{"compound": "monoclinic In₄TeSe₂S", "space_group": "No. 6", "method": "PBE+D3(BJ)", "lattice constant a [Å]": 7.023, "b-axis lattice constant [Å]": 4.076, "c [Å]": 8.790, "mass density [g/cm^3]": 5.323, "average nearest-neighbor distance ⟨dNN⟩ [Å]": 2.643, "interaxial angle β in the conventional cell [°]": 105.6}
{"compound": "tetragonal LaScTaNbO₈", "space_group": "No. 82", "method": "GGA-PBE", "volume per atom [Å^3/atom]": 13}
{"compound": "orthorhombic Cd₂GaTaP₄", "space_group": "No. 25", "system": "Mg incorporated on the Ga sublattice, 1 in 4", "method": "r2SCAN+rVV10", "remark": "doubtful: it includes the strain energy of another functional's geometry", "substitution energy E_sub [eV]": 0.3}
{"compound": "trigonal InAlAsSb", "space_group": "No. 156", "system": "Pb incorporated on the In sublattice, 1 in 9", "method": "GGA-PBEsol", "lattice constant a [Å]": 4.340, "c [Å]": 7.093, "⟨dNN⟩ (dopant site, 4-fold coordination) [Å]": 2.821, "ΔV_atom/V_atom [%]": 1.075}